First-principles data

compound, symmetry, case, method, remark, result
Cd₃Hg₃MgTe₇, Cm, "S_Te (site 2 of 7), substituted fraction x = 1/21", r2SCAN, -, cell parameter a 7.995 Å; unit-cell edge length b 4.615 Å; unit-cell parameter c 26.41 Å; average of the 4 shortest interatomic distances from the doping site 2.617 Å; change in cell volume per atom -1.428 %
Sb4As2Se2S, C2/m, -, PBEsol, doubtful: the cell and its end members may not have kept one structure, ΔH_mix relative to Sb₄As₂Se₃ (C2/m) and Sb₄As₂S₃ (C2/m) -0.528 meV/atom
K₂Li₂SSe, P4mm, "As_S, substituted fraction x = 1/4", HSE06, -, calculated max. energy gap near E_F 1.731 eV; calculated highest occupied to lowest unoccupied eigenvalue gap 0.849 eV; net spin magnetization integrated over the cell 1 μ_B; highest spin moment of any atom 0.469 μ_B
Co2AsPS2, Pm, -, PBEsol, -, volume 13.7 Å³/atom
LaCoAl, C2/m, "(010) surface, 4.4 Å film", r2SCAN, -, surface formation energy 1.25 J m-2
WAs, I41md, -, r2SCAN+rVV10, -, mean density of states in a window of roughly ±0.2 eV centred on E_F 0.591 states/eV per atom; mean magnitude of the group velocity on the Fermi surface 4.295 10⁵ m/s
Au₂RhSc₃, P4/mmm, -, PET-OMat-S (machine-learned potential), -, "elastic modulus C44 51.34 GPa; Poisson's ratio (Voigt–Reuss–Hill average) 0.343; speed of sound (longitudinal, polycrystalline) 4.234 km/s; speed of sound (shear waves, polycrystal) 2.070 km/s; Debye temperature from elastic wave velocities 260.7 K"
BaGa₅Rh₂, C2/m, -, HSE06, -, mean density of states in a window of roughly ±0.4 eV centred on E_F 0.378 states/eV per atom
Co₂NiPt₃, P1, -, EAM (force field), -, volume 12.9 Å³/atom
AsBi₃S₃, P2₁/m, "(010) slab, t_film = 6.2 Å", r2SCAN+D3(BJ), -, ionisation energy 4.73 eV
Al₂In₃P₄Sb, Cm, "neutral In_Al (next to 3 P and 1 Sb), calculated in a cell of 30 atoms", r2SCAN, -, mean outward relaxation of the nearest neighbours around the defect 0.139 Å; maximum host-atom displacement Δr_max 0.156 Å
MoS₂Se₂W, P3m1, "Sb_Se (next to 3 Mo), substituted fraction x = 1/8", SevenNet-0+D3(BJ) (machine-learned potential), -, substitution energy 1.02 eV